Computed values

- ordered Hf0.5Ti0.5Sn [P4/mmm, no. 123]: DFT-PBEsol ΔHf -0.29 eV per atom